First-principles data

We ran rev-vdW-DF2//r2SCAN+rVV10 on the removal of one surface atom as SiF2(g) on Cl-capped Si(100)-(2×1) dimer surface, one Cl per dimer atom, after F substitution of 1.7 Cl per square nanometre (1.18 nm² slab cell) (remark: not checked against measurements; an upper bound) and found that its removal energy of the most easily removed site found, with surface species providing any ligands is 4.32 eV.